Simulation summary

1. FeMn<sub>2</sub>Pt in I-4m2: DFT-r2SCAN incompressibility 139 GPa
2. shandite Rh3Sn2S2 in R-3m: DFT-r2SCAN incompressibility 118 GPa